Crystal  Case  Theory  Remark  Forward-switching intrinsic E_c, from the steepest gradient of the energy–polarization path [MV/cm]  E_c (intrinsic, max. path slope, backward) [MV/cm]
wurtzite AlN with Lu on 33.3% of the cation sites  (0001) film at 0% biaxial strain, one quasi-random Al32Lu16N48 cell, uniform polarization reversal through the layered hexagonal structure  r2SCAN meta-GGA  the same calculation in r2SCAN+rVV10 missed its lab check; real films switch at far lower fields  28.1  28.2